First-principles data

BaSrO2, (11-20) film, about 8 Å thick ({110} on the underlying cubic axes), with Mg for the outermost Ba
functional: PBE
ionization potential: 3.79 eV

Cu2 Ga1 Sr1 (11-20) in R-3m, 4.2 Å thick film
functional: PET-OMat-S (machine-learned potential)
surface energy: 0.83 J/m2

Al2 In3 P5 in R3m
functional: PBEsol
lattice constant a: 4.039 Å
lattice constant c: 49.56 Å
density: 3.936 g/cm³
mean distance to the nearest neighbour: 2.443 Å
shortest distance between two atoms: 2.356 Å

C2 Zr3 in R3m
functional: PBE
lattice constant a: 3.348 Å
lattice constant c: 24.40 Å

Co1 Cs4 Mn1 S4 in I222
functional: PBE
bulk modulus: 23 GPa

Mo1 Nb2 Se8 W1, ultrathin sheet
functional: r²SCAN
electron affinity: 5.55 eV

ZrSnGe2O8 in P-1
functional: PBEsol
formation energy: -2.06 eV/atom

Nb1 O8 Sn1 V2 in Immm
functional: r²SCAN
remark: doubtful: the cell and its end members may not have kept one structure
energy of mixing from VSnO4 and NbVO4 in the Cmmm structure: 16.88 meV/atom

InGaAlAs3 in P3m1, (11-20) surface, 4.1 Å film
functional: r²SCAN
computed smallest direct gap: 2.113 eV

Al3 Ge1 Hf8 in P422
functional: PET-OMat-S (machine-learned potential)
formation energy: -0.37 eV/atom

C1 Hf2 N4 Zr3 in Cm, neutral missing nitrogen atom (site 2 of 4), 30 atoms per supercell
functional: optB88-vdW
density of states within about 0.4 eV of the Fermi level: 0.298 states/eV per atom

In4As3Sb in Cm, neutral In vacancy (site 5 of 6), 32-atom cell, from the pure elements
functional: PET-OMat-S (machine-learned potential)
formation energy: 2.50 eV

CoFe in P-6m2, (11-20) surface, 7.4 Å film
functional: PBE
remark: doubtful
mean distance to the nearest neighbour: 2.340 Å
distance between the film's outermost nuclei: 5.964 Å
shortest distance between two atoms: 2.310 Å

Ni3 S2 (10-11) in R32, 8.1 Å thick film
functional: PBE
density of states within about 0.2 eV of the Fermi level: 0.604 states/eV per atom

Be1 Mg1 O2 in Cm
functional: HSE06@PBE
computed band gap: 6.01 eV

Ca1 Si2, (11-20)-cut slab, thickness of about 8 Å, with substitution of the outermost Ca by Mg
functional: PBEsol
work function: 4.66 eV

Ba2 Fe1 Mn1 O6 in P4/mmm, fluorine replacing oxygen (next to 2 Mn), doped with 16.7% fluorine
functional: r²SCAN
density of states within about 0.4 eV of the Fermi level: 0.118 states/eV per atom
spin polarisation near the Fermi level: 73.06 %
net spin moment of the cell: 7.995 μB
largest spin moment on one atom: 3.433 μB

Bi4 Sb2 Se3 Te6 in Cm, ultrathin sheet, 2 ML
functional: PBE+D3(BJ)
computed smallest direct gap: 0.498 eV

rhombohedral In2O3 (0001), 9.8 Å thick film
functional: AM05
electron affinity: 5.44 eV
observed: In2O3 (Ia-3): electron affinity 4.5 eV

Cd4STe3 in Pmm2
functional: PET-OMat-S+D3(BJ) (machine-learned potential)
shear modulus (Hill average): 13.15 GPa
Young's modulus (Hill average): 35.79 GPa
highest zone-centre vibration of the computed cell: 253.3 cm⁻¹
Poisson's ratio (Hill average): 0.361
longitudinal speed of sound in a polycrystal: 3.287 km/s
transverse speed of sound in a polycrystal: 1.532 km/s

tetragonal HfO2, neutral hafnium self-interstitial, O-rich chemical potentials, 24 atoms per supercell, biaxial ε_∥ = -3% in (001)
functional: PBEsol
remark: doubtful
formation energy: 16.62 eV

HfTaNbC3 in P3m1, neutral C interstitial, 24-atom cell, from the pure elements
functional: rev-vdW-DF2
remark: doubtful: it includes the strain energy of another functional's geometry
formation energy: 4.61 eV

S2 Ti1 V1 (010) in Pmc21, 11.6 Å thick film
functional: LDA
work function: 2.40 eV

Al1 Li1 in R-3m, magnesium replacing lithium, 25% Mg doping, +2% biaxial strain in the (111) plane
functional: r²SCAN
density of states within about 0.4 eV of the Fermi level: 0.291 states/eV per atom